First-principles data

r2SCAN with half a core hole predicts that the mean spectrum of 8 random O atoms in amorphous Ga-Zn oxide (Ga:Zn = 1:5) (defect-free, quenched sample 1, 1 eV broadening, energy scale calibrated to ZnO's measured peak) (remark: such values missed their lab check; a learned potential made the glass) has an onset of the O K-edge absorption (where the cross-section reaches 0.25 Mb) of 532.38 eV, a centroid of the O K-edge absorption (over 528 to 548 eV) of 538.97 eV, a peak energy of the O K-edge absorption (1st of 2 peaks) of 535.8 eV and a peak energy of the O K-edge absorption (2nd of 2 peaks) of 537.6 eV.

r2SCAN meta-GGA gives Ir at the Σ9 (221)[1-10] symmetric tilt grain boundary in bcc Mo (substituting for Mo 0.8 Å from the boundary plane, one solute atom per 0.89 nm²) (remark: this method missed its lab check) a segregation energy from a substitutional site in bulk Mo (negative if bound) of -1.64 eV.